Computed values

crystal  symmetry  method  mass per unit volume [g/cm³]  decomposition energy (negative if stable) [meV per atom]  cohesive energy [eV per atom]  N(EF) [per eV per atom]
ThIrGe2 (thorium iridium germanide)  Immm, orthorhombic  r²SCAN  11.81  -40  6.07  0.34
BaLuPt  P4/nmm  r²SCAN  9.31  56  4.88  1.28